First-principles data

BaSrCa2Pt [P4/mmm] by r2SCAN -> formation energy -0.46 eV per atom
BiSr₄O₇ [P2₁] by r²SCAN shifted to the HSE06 gap -> calculated onset above band gap 0.08 eV, onset of direct absorption at 10 per μm 2.79 eV, direct absorption at 589 nm 0.00 per μm, efficiency of an ideal solar cell 0.5 μm thick by direct absorption 12.8 %
OsAmSr₂O₆ [P2₁/c] by HSE06 -> calculated least direct gap 1.28 eV
KCu6P2 [P4/mmm] by r2SCAN -> states at the Fermi level 0.33 per eV per atom